When an intermediate of the gas-phase reaction HfCl4 + Si(OH)3(Si(OH)3) → Hf(Si(OH)3)Cl3 + SiCl(OH)3 (singlet, whose only reacting bonds are the old Si-Si and the new Si-Cl, off the path; second reactant: a molecular model of an oxygen vacancy, which is an Si-Si bond; surface modeled: silica) is calculated with PBE0-D3(BJ)//ωB97X-D3(BJ) (remark: not checked against measurements), the enthalpy at 298 K relative to the separated reactants is -96.8 kJ/mol. We ran ωB97M-V//ωB97X-D3(BJ) on the gas-phase adduct of MoF$_{5}$ with SiH$_{2}$Cl$_{2}$ preceding the silylation step that forms Mo(SiHCl$_{2}$)F$_{4}$ and HF (S = 1/2) (remark: not checked against measurements) and found that its enthalpy at 298 K relative to the separated reactants is -32.1 kJ/mol. We ran r²SCAN-D4//ωB97X-D3(BJ) on the post-reaction complex of the ligand exchange RuOF$_{4}$ + AlI$_{3}$ → RuOF$_{3}$I + AlFI$_{2}$ in the gas phase (singlet spin state) (remark: not checked against measurements) and found that its enthalpy at 298 K relative to the separated reactants is -219.9 kJ/mol. When the pre-reaction complex of the gas-phase ligand exchange RhCl3 + SiH2Cl2 → RhHCl2 + SiHCl3 (spin singlet) is calculated with r²SCAN-D4//ωB97X-D3(BJ) (remark: not checked against measurements; a ground state's spin is unsure), the enthalpy at 298 K relative to the separated reactants is -79.0 kJ/mol. When an intermediate of the gas-phase ligand exchange Sn(CH3)Cl + Al(CH3)3 → Sn(CH3)2 + Al(CH3)2Cl (singlet, with both the old and the new bonds) is calculated with PW6B95-D3(BJ)//ωB97X-D3(BJ) (remark: not checked against measurements), the enthalpy at 298 K relative to the separated reactants is -90.3 kJ/mol. When the reactant complex of the gas-phase protolysis TaH2Cp2(OH) + H2O → TaHCp2(OH)2 + H2 (singlet) is calculated with ωB97M-V//ωB97X-D3(BJ) (remark: not checked against measurements), the enthalpy at 298 K relative to the separated reactants is -44.0 kJ/mol. We ran PBE0-D3(BJ)//ωB97X-D3(BJ) on the pre-reaction complex for the gas-phase abstraction reaction PtCl2(CO)2 + GeH3 → PtCl(CO)2 + GeH3Cl (spin doublet) (remark: not checked against measurements; strong spin-orbit coupling is left out) and found that its enthalpy at 298 K relative to the separated reactants is -38.0 kJ/mol. When the post-reaction complex of the ligand exchange SiF$_{2}$(CH$_{2}$CH$_{3}$)$_{2}$ + Zn(C$_{2}$H$_{5}$)$_{2}$ → SiF(CH$_{2}$CH$_{3}$)$_{3}$ + Zn(C$_{2}$H$_{5}$)F in the gas phase (singlet spin state) is calculated with PW6B95-D3(BJ)//ωB97X-D3(BJ) (remark: not checked against measurements), the enthalpy at 298 K relative to the separated reactants is 1.4 kJ/mol. We ran PW6B95-D3(BJ)//ωB97X-D3(BJ) on the reactant complex of the gas-phase insertion MoCp2Cl2 + SiCl2 → Mo(SiCl3)Cp2Cl (singlet) (remark: not checked against measurements) and found that its enthalpy at 298 K relative to the separated reactants is -91.2 kJ/mol. We ran PBE0-D3(BJ)//ωB97X-D3(BJ) on the reactant complex of the gas-phase ligand exchange Pt(CH3)2(cod) + Al(CH3)2Cl → Pt(CH3)(cod)Cl + Al(CH3)3 (singlet; cod: 1,5-cyclooctadiene) (remark: not checked against measurements) and found that its enthalpy at 298 K relative to the separated reactants is -62.8 kJ/mol. We ran PW6B95-D3(BJ)//ωB97X-D3(BJ) on the product complex of the gas-phase abstraction Al(CH3CH(CH3)O)(CH3)2 + O → Al(CH3CH(CH2)O)(CH3)2 + OH (triplet) (remark: not checked against measurements) and found that its enthalpy at 298 K relative to the separated reactants is -219.1 kJ/mol. When the post-reactive complex in the gas-phase reaction of InCl$_{2}$I with HI to give InClI$_{2}$ and HCl (singlet spin state) is calculated with PBE0-D3(BJ)//ωB97X-D3(BJ) (remark: not checked against measurements), the enthalpy at 298 K relative to the separated reactants is -59.6 kJ/mol. When the reactant complex of the gas-phase abstraction Ti(N(CH3)2)2Cl2 + H → Ti(N(CH3)2)2Cl + HCl (S = 1/2) is calculated with PBE0-D3(BJ)//ωB97X-D3(BJ) (remark: not checked against measurements), the enthalpy at 298 K relative to the separated reactants is -25.6 kJ/mol. We ran r²SCAN-D4//ωB97X-D3(BJ) on the post-reaction complex of the ligand exchange Al(C$_{2}$H$_{5}$)$_{2}$(CH$_{3}$) + Zn(C$_{2}$H$_{5}$)$_{2}$ → Al(C$_{2}$H$_{5}$)$_{3}$ + Zn(C$_{2}$H$_{5}$)(CH$_{3}$) in the gas phase (singlet spin state) (remark: not checked against measurements) and found that its enthalpy at 298 K relative to the separated reactants is -57.7 kJ/mol. We ran PBE0-D3(BJ)//ωB97X-D3(BJ) on an intermediate of the gas-phase insertion B(CH3)3 + GeH2 → CH3B(CH3)GeH2CH3 (singlet, with both the old and the new bonds) (remark: not checked against measurements) and found that its enthalpy at 298 K relative to the separated reactants is -65.8 kJ/mol. When the reactant complex of the gas-phase addition WOF4 + SiH3N(CH3)2 → W(N(CH3)2)(SiH3O)F4 (singlet spin state) is calculated with ωB97M-V//ωB97X-D3(BJ) (remark: not checked against measurements), the enthalpy at 298 K relative to the separated reactants is -63.2 kJ/mol. We ran PBE0-D3(BJ)//ωB97X-D3(BJ) on the pre-reaction complex of the gas-phase protolysis Al(CH3)3 + (CH3)2NNH2 → Al(CH3N(CH3)NH)(CH3)2 + CH4 (spin singlet) (remark: not checked against measurements) and found that its enthalpy at 298 K relative to the separated reactants is -109.2 kJ/mol. When the reactant complex of the gas-phase protolysis Cu(hfac)(cod) + HCl → Cu(cod)Cl + Hhfac (singlet; Hhfac: hexafluoroacetylacetone (enol), cod: 1,5-cyclooctadiene, hfac: hexafluoroacetylacetonate) is calculated with ωB97M-V//ωB97X-D3(BJ) (remark: not checked against measurements), the enthalpy at 298 K relative to the separated reactants is -29.2 kJ/mol. We ran PBE0-D3(BJ)//ωB97X-D3(BJ) on the gas-phase product complex of the ligand metathesis Co(acac)2 + BCl$_{3}$ → Co(acac)Cl + BCl$_{2}$OC(CH$_{3}$)(CHC(CH$_{3}$)(O)) (quartet; acac: acetylacetonate) (remark: not checked against measurements) and found that its enthalpy at 298 K relative to the separated reactants is -147.3 kJ/mol. When an intermediate of the gas-phase silylation Ir(hfac)(CO)2 + SiH4 → Ir(SiH3)(CO)2 + Hhfac (singlet, whose only reacting bonds are the old Ir-O and the new Ir-Si; Hhfac: hexafluoroacetylacetone (enol), hfac: hexafluoroacetylacetonate) is calculated with PW6B95-D3(BJ)//ωB97X-D3(BJ) (remark: not checked against measurements), the enthalpy at 298 K relative to the separated reactants is -25.1 kJ/mol. When the initial complex formed between SiF(OCH$_{3}$)$_{3}$ and HF in the gas phase before protolytic cleavage to SiF$_{2}$(OCH$_{3}$)$_{2}$ and CH$_{3}$OH (singlet spin state) is calculated with ωB97M-V//ωB97X-D3(BJ) (remark: not checked against measurements), the enthalpy at 298 K relative to the separated reactants is -33.4 kJ/mol. We ran PBE0-D3(BJ)//ωB97X-D3(BJ) on the product complex for the gas-phase silylation reaction SnCl$_{2}$ + SiHCl$_{3}$ → Sn(SiCl$_{3}$)Cl + HCl (singlet spin state) (remark: not checked against measurements) and found that its enthalpy at 298 K relative to the separated reactants is 73.2 kJ/mol. When the post-reaction complex of the gas-phase protolysis Co(CH$_{2}$CHCH$_{2}$)(CO)$_{3}$ + CH$_{3}$CH(CH$_{3}$)OH → Co(CH$_{3}$CH(CH$_{3}$)O)(CO)$_{3}$ + CH$_{3}$CHCH$_{2}$ (singlet spin state) is calculated with ωB97M-V//ωB97X-D3(BJ) (ωB97X-V for some structures) (remark: not checked against measurements), the enthalpy at 298 K relative to the separated reactants is 15.0 kJ/mol. We ran r²SCAN-D4//ωB97X-D3(BJ) on the product complex of the gas-phase protolysis Nb((CH3)3CN)(N(CH3)2)3 + CH3CH(CH3)OH → Nb(CH3CH(CH3)O)((CH3)3CN)(N(CH3)2)2 + HN(CH3)2 (singlet spin state) (remark: not checked against measurements) and found that its enthalpy at 298 K relative to the separated reactants is -110.1 kJ/mol. When the reactant complex of the gas-phase abstraction W(CH3)6 + CH3 → W(CH2)(CH3)5 + CH4 (doublet) is calculated with PW6B95-D3(BJ)//ωB97X-D3(BJ) (remark: not checked against measurements), the enthalpy at 298 K relative to the separated reactants is -1.6 kJ/mol. We ran r²SCAN-D4//ωB97X-D3(BJ) on the product complex of the gas-phase ligand exchange Ni(Me-amd)2 + SiH2Cl2 → Ni(Me-amd)Cl + SiH2ClN(C(CH3)(NCH3))(CH3) (singlet; Me-amd: N,N'-dimethylacetamidinate) (remark: not checked against measurements; spin-contaminated) and found that its enthalpy at 298 K relative to the separated reactants is -93.7 kJ/mol. When the gas-phase RhHCl$_{2}$···SiH$_{4}$ adduct formed prior to ligand exchange to RhH$_{2}$Cl and SiH$_{3}$Cl (multiplicity = 3) is calculated with PW6B95-D3(BJ)//ωB97X-D3(BJ) (remark: not checked against measurements), the enthalpy at 298 K relative to the separated reactants is -31.5 kJ/mol. When an intermediate in the gas-phase exchange of ligands between Nb(CH$_{3}$)$_{3}$F$_{2}$ and Al(CH$_{3}$)$_{3}$ to give Nb(CH$_{3}$)$_{4}$F and Al(CH$_{3}$)$_{2}$F (singlet spin state, old bonds retained alongside the new) is calculated with PW6B95-D3(BJ)//ωB97X-D3(BJ) (remark: not checked against measurements), the enthalpy at 298 K relative to the separated reactants is -55.6 kJ/mol. When an intermediate of the gas-phase silylation Pt(CH3)2(cod) + SiHCl3 → Pt(SiCl3)(CH3)(cod) + CH4 (singlet, whose only reacting bonds are the old Pt-C and the new Pt-Si; cod: 1,5-cyclooctadiene) is calculated with r²SCAN-D4//ωB97X-D3(BJ) (remark: not checked against measurements), the enthalpy at 298 K relative to the separated reactants is -16.6 kJ/mol. When the reactant complex of the gas-phase ligand exchange Hf(N(CH3)2)3Cp + SiH2Cl2 → Hf(N(CH3)2)2CpCl + SiH2ClN(CH3)2 (singlet) is calculated with PW6B95-D3(BJ)//ωB97X-D3(BJ) (remark: not checked against measurements), the enthalpy at 298 K relative to the separated reactants is -39.6 kJ/mol. We ran PBE0-D3(BJ)//ωB97X-D3(BJ) on the product complex of the gas-phase ligand exchange Ti(CH3)Cl3 + Zn(C2H5)2 → Ti(C2H5)(CH3)Cl2 + Zn(C2H5)Cl (singlet) (remark: not checked against measurements) and found that its enthalpy at 298 K relative to the separated reactants is -46.4 kJ/mol. When the product complex of the gas-phase ligand exchange Nb(CH3)2Cl3 + Al(CH3)3 → Nb(CH3)3Cl2 + Al(CH3)2Cl (singlet) is calculated with PBE0-D3(BJ)//ωB97X-D3(BJ) (remark: not checked against measurements), the enthalpy at 298 K relative to the separated reactants is -78.4 kJ/mol.